First-principles data

Compound & Space group & Case & Method & Remark & Result & lab value \\
\hline
rock-salt potassium bromide(001) surface & - & 9.8 Å thin film & GW (G₀W₀@r2SCAN) & doubtful & calculated band gap 7.6 eV & bulk KBr (rock salt, Fm-3m): band gap = 7.4 eV (mostly low-temperature values) \\
Cd3O2S(010) surface & No. 9 & 5.7 Å thin film & r2SCAN+rVV10 & - & electron affinity 4.5 eV & - \\
Ge2SnF8 & No. 12 & - & DFT (LDA) & doubtful: it includes the strain energy of another functional's geometry & formation energy -2.4 eV per atom & - \\
ZrTiCSe & No. 186 & neutral titanium on the zirconium site (Ti_Zr), 32-site supercell, all Δμ = 0 relative to the elemental phases & PET-MAD-S 1.6 (machine-learned potential) & - & formation energy 0.4 eV & - \\
Ru6IrAg & No. 123 & platinum on the silver site (Pt_Ag), 1/4 substitution & BLYP & doubtful: it includes the strain energy of another functional's geometry & substitution energy -2.0 eV & - \\
Cd3ZnSTe3 & No. 38 & - & DFT-r2SCAN & - & elastic Debye temperature 182.9 K & - \\
MgCdZn6O8 & No. 6 & - & Hartree-Fock & - & calculated widest gap near the Fermi level 10.96 eV; calculated gap between filled and empty levels 10.96 eV & - \\
TaTiCo3Ru3 & No. 6 & - & DFT-PBEsol & - & density of states within about 0.4 eV of the Fermi level 1.225 states/eV per atom; highest zone-centre vibration of the computed cell 256.2 cm⁻¹; energy of mixing from TaTiCo6 and TaTiRu6 in the Pmm2 structure 9.672 meV/atom & - \\